First-principles data

Compound & Method & Remark & Thermodynamic energy threshold E_thr at 0 K [eV] \\
\hline
gas-phase dissociative ionization e⁻ + Se(SiMe3)Cl → SeCl + SiMe3⁺ + 2 e⁻ & B2GP-PLYP-D3(BJ)//ωB97X-D3(BJ) & not checked against measurements & 9.54 \\
the gas-phase dissociative ionization e⁻ + ZnCl → Zn + Cl⁺ + 2 e⁻ & r2SCAN-D4//ωB97X-D3(BJ) & not checked against measurements & 15.38 \\